With r2SCAN+U+rVV10, we obtain for the (1 2 1) face of Magnéli phase V5O9 a vacuum work function of 5.4 eV. With r2SCAN+rVV10, we obtain for PbBiO2Cl in Cmcm a m*_DOS,e of 0.34 m₀, a DOS effective mass m_d* for holes of 7.19 m₀, a minimum energy separation to the next conduction band for states near the CBM of 0.78 eV, an electron effective mass in the lightest direction of 0.28 m₀, a heaviest principal electron mass of 0.56 m₀ and an absolute CBM offset between spin channels of 0.00 eV. With r2SCAN, against HSE06's band edges, we obtain for the Li_Mg defect in tetragonal MgGaAlO4 in P4122 an acceptor CTL w.r.t. VBM of 1.73 eV and an energy separation between the deepest defect level and the nearest band edge of 1.73 eV. Calculations on orthorhombic LaCu2Sb2 in Cmcm with r2SCAN yield a formation energy from the elements of -0.6 eV atom⁻¹. With evGW0, we obtain for trigonal CaZn2P2 in P-3m1 a calculated band-gap energy of 1.9 eV. Calculations on orthorhombic Si2S in Cmcm with r2SCAN+D4 yield a calculated E_g^dir of 0.22 eV. Calculations on orthorhombic CuPdO2 in Pmmm with r2SCAN yield an atomic volume of 12 Å3/atom. Calculations on tetragonal Ta2Rh5Ge in P4/mmm with r2SCAN yield a net magnetic moment μ of 0.0 Bohr magnetons per atom. With r2SCAN, we obtain for triclinic OsZn8Ge7As12P4 in P1 a formation energy from the elements of -0.2 eV atom⁻¹. With RPBE, we obtain for the (001) surface of Ni4Sn3Si in P21/m a RPBE adsorption energy of H of 0.03 eV, a *OH adsorption energy ΔE from RPBE of 0.15 eV and a RPBE adsorption energy of H relative to that of OH of -0.12 eV. With r2SCAN, we obtain for triclinic MgZn15Si8O40 in P1 a density ρ of 3.57 g/cm3, a decomposition energy ΔE_d (compound minus competing phases) of 117 meV per atom and a cohesive energy (E_coh) of 4.64 eV atom⁻¹. Calculations on chalcopyrite copper gallium ditelluride with HSE06 yield a calculated E_g^dir of 1.33 eV and a density ρ of 5.84 g/cm3. When it is measured, the band gap is 1.24 eV (chalcopyrite, direct) and the density is 5.99 g/cm³ (chalcopyrite). Calculations on cubic NbMo2Re in F-43m with r2SCAN yield an atomic volume of 16 Å3/atom. With r2SCAN+U, we obtain for bilayer ruthenate Ca3Ru2O7 a net magnetic moment μ of 0.0 Bohr magnetons per atom. Calculations on LiNO3 in R-3c with r2SCAN yield a bulk modulus B of 46 GPa. Experimentally, LiNO3 (R-3c) has a bulk modulus of 40 GPa. With derived from HSE06, and from the study of self-trapping (r2SCAN, with the carrier's self-interaction removed), with any spin-orbit correction, we obtain for Zn3Mo2O9 in P21/m a calculated bandgap with any SOC correction, minus the depth of the hole polaron level of 3.57 eV. Calculations on monoclinic Li5GaGe2O8 in Cc with r2SCAN yield a net magnetic moment μ of 0.0 Bohr magnetons per atom. With r2SCAN, we obtain for the (1 0 0) face of tetragonal V5Si4 in P41212 a vacuum work function of 4.4 eV. Calculations on cubic Cd3BeSe4 in P-43m with G0W0@r2SCAN (with r2SCAN's spin-orbit coupling added) yield a calculated direct QP gap (G₀W₀+SOC) of 2.26 eV and a calculated ΔE_g (direct minus fundamental, SOC-corrected G0W0) of 0.00 eV. With r2SCAN+rVV10, we obtain for the (1 1 0) face of tetragonal Zn2SnSiP4 in I-4 (atoms: as cut, against: water) a VBM depth below vacuum (semi-local functional) of 5.38 eV, an electron affinity (semilocal DFT) of 3.95 eV, an E_CBM − E(H⁺/H₂) at pH 7 (semilocal functional, vacuum energy scale) of 0.07 eV, a semilocal DFT driving force for water oxidation at pH 7 of 0.13 eV and a limiting driving force for water splitting at pH 7 (semilocal DFT) of 0.07 eV. Calculations on the (10-10) face of hexagonal CeIr2B in P6222 with r2SCAN yield a γ_surf of 1.6 J m⁻². With PBEsol, we obtain for BaLaO in P4/nmm a modulus of rigidity (G) of 13 GPa and a modulus of elasticity of 33 GPa. Calculations on double perovskite strontium zinc tungstate in P21/c with r2SCAN yield a bulk modulus B of 151 GPa. Calculations on Fe2CrAl in Fm-3m with r2SCAN yield an atomic volume of 12 Å3/atom. Calculations on hexagonal La5Ru19As12 in P-62m with r2SCAN yield a bulk modulus B of 185 GPa. With r2SCAN, we obtain for the (2 2 1) face of cubic copper(I) tetracyanoborate (CuBC4N4) in P-43m (remark: perhaps lowered by a distortion) a γ_surf of 0.4 J m⁻². Calculations on the (110) surface of NiRh2 in Immm with r2SCAN yield a H adsorption energy (r2SCAN) of -0.60 eV, an O adsorption energy (r2SCAN) of 0.23 eV and an E_ads(H) − E_ads(O) (r2SCAN) of -0.83 eV. With r2SCAN, we obtain for the (0 2 1) face of orthorhombic BaAg2HgF6 in Cmmm a γ_surf of 0.2 J m⁻². With r2SCAN, we obtain for the (0 1 3) face of orthorhombic MnPd2 in Pnma a H adsorption energy (r2SCAN) of -0.57 eV, a S adsorption energy (r2SCAN) of -1.568 eV and an E_ads(H) − E_ads(S) (r2SCAN) of 0.99 eV. Calculations on tetragonal Fe8Ir in I4/mmm with r2SCAN yield a formation energy from the elements of -0.1 eV atom⁻¹. Calculations on LiBaB3S6 in Cc with r2SCAN yield a density ρ of 2.47 g/cm3, a decomposition energy ΔE_d (compound minus competing phases) of 0 meV per atom and a cohesive energy (E_coh) of 4.70 eV atom⁻¹. With PBEsol, we obtain for the V_Au× defect in orthorhombic GdAuZn2 in Cmcm a net moment change per monovacancy (ΔM_vac) of 0.12 μ_B.